Simulation summary

cubic CsSnI3 (Pm-3m) was studied in r2SCAN, where its field gradient Vzz at I equals 39.52 10²¹ V/m², its asymmetry η of the gradient at I equals 0.00 and its frequency of ¹²⁷I's highest NQR line equals 197.2 MHz.
Within r2SCAN, Ta3SeI7 (P6_3mc, No. 186) is found to have a field gradient Vzz at I of -30.32 10²¹ V/m², an asymmetry η of the gradient at I of 0.93 and a frequency of ¹²⁷I's highest NQR line of 134.9 MHz.
AuI2Cl (C2/m, No. 12) was studied in r²SCAN+rVV10, where its field gradient Vzz at I equals 107.58 10²¹ V/m², its asymmetry η of the gradient at I equals 0.07 and its frequency of ¹²⁷I's highest NQR line equals 536.4 MHz.
Within r²SCAN+D4, HI3O8 (P2_1/c, No. 14) is found to have a field gradient Vzz at I of -58.23 10²¹ V/m², an asymmetry η of the gradient at I of 0.48 and a frequency of ¹²⁷I's highest NQR line of 278.8 MHz.
H5IO3 (Pc, No. 7) was studied in r²SCAN+D4, where its field gradient Vzz at I equals 192.57 10²¹ V/m², its asymmetry η of the gradient at I equals 0.01 and its frequency of ¹²⁷I's highest NQR line equals 961.0 MHz.
InI2Cl (Cmcm, No. 63) was studied in r²SCAN+rVV10, where its field gradient Vzz at I equals 78.42 10²¹ V/m², its asymmetry η of the gradient at I equals 0.05 and its frequency of ¹²⁷I's highest NQR line equals 391.2 MHz.
ordered I0.5Cl0.5O2 (C2/c, No. 15) was studied in r²SCAN+D4, where its field gradient Vzz at I equals 224.71 10²¹ V/m², its asymmetry η of the gradient at I equals 0.04 and its frequency of ¹²⁷I's highest NQR line equals 1121.1 MHz.
Within r²SCAN+rVV10, vacancy-ordered double perovskite Cs2PtI6 is found to have a field gradient Vzz at I of 82.04 10²¹ V/m², an asymmetry η of the gradient at I of 0.00 and a frequency of ¹²⁷I's highest NQR line of 409.5 MHz.
Within r²SCAN+D4, AgIO4 (I4_1/a, No. 88) is found to have a field gradient Vzz at I of 0.41 10²¹ V/m², an asymmetry η of the gradient at I of 0.00 and a frequency of ¹²⁷I's highest NQR line of 2.10 MHz.
Within r2SCAN, SnI4 (P-43m, No. 215) is found to have a field gradient Vzz at I of 88.26 10²¹ V/m², an asymmetry η of the gradient at I of 0.00 and a frequency of ¹²⁷I's highest NQR line of 440.5 MHz.
Within r²SCAN+D4, AlICl6 (P2_1, No. 4) is found to have a field gradient Vzz at I of -177.38 10²¹ V/m², an asymmetry η of the gradient at I of 0.11 and a frequency of ¹²⁷I's highest NQR line of 883.0 MHz.
Within r²SCAN+rVV10, tetragonal CsAuI3 perovskite (I4/mmm) is found to have a field gradient Vzz at I of 81.88 10²¹ V/m², an asymmetry η of the gradient at I of 0.06 and a frequency of ¹²⁷I's highest NQR line of 408.4 MHz.
Within r2SCAN, SnI2Cl6 (Cm) is found to have a field gradient Vzz at I of 192.89 10²¹ V/m², an asymmetry η of the gradient at I of 0.03 and a frequency of ¹²⁷I's highest NQR line of 962.5 MHz.
CuAlI4 (I-4) was studied in r²SCAN+rVV10, where its field gradient Vzz at I equals 41.47 10²¹ V/m², its asymmetry η of the gradient at I equals 0.74 and its frequency of ¹²⁷I's highest NQR line equals 190.6 MHz.
PICl6 (P-421m) was studied in r²SCAN+D4, where its field gradient Vzz at I equals 178.37 10²¹ V/m², its asymmetry η of the gradient at I equals 0.00 and its frequency of ¹²⁷I's highest NQR line equals 890.2 MHz.
Within r²SCAN+rVV10, CuInI4 (P-43m, No. 215) is found to have a field gradient Vzz at I of 73.14 10²¹ V/m², an asymmetry η of the gradient at I of 0.00 and a frequency of ¹²⁷I's highest NQR line of 365.0 MHz.
TaI2ClF6 (C2/c, No. 15) (element: I) was studied in r²SCAN with spin-orbit coupling, where its field gradient Vzz at I equals 202.22 10²¹ V/m², its asymmetry η of the gradient at I equals 0.04, its quadrupole coupling of ¹²⁷I equals 3364.1 MHz and its frequency of ¹²⁷I's highest NQR line equals 1008.8 MHz.
Within r²SCAN+rVV10, CsI2F3 (I4/mmm, No. 139) is found to have a field gradient Vzz at I of 209.70 10²¹ V/m², an asymmetry η of the gradient at I of 0.00 and a frequency of ¹²⁷I's highest NQR line of 1046.6 MHz.
Within r²SCAN+rVV10, AlSbI6 (R-3, No. 148) is found to have a field gradient Vzz at I of 49.90 10²¹ V/m², an asymmetry η of the gradient at I of 0.74 and a frequency of ¹²⁷I's highest NQR line of 229.3 MHz.
Within r²SCAN+rVV10, NICl (C2/m) is found to have a field gradient Vzz at I of 188.07 10²¹ V/m², an asymmetry η of the gradient at I of 0.04 and a frequency of ¹²⁷I's highest NQR line of 938.3 MHz.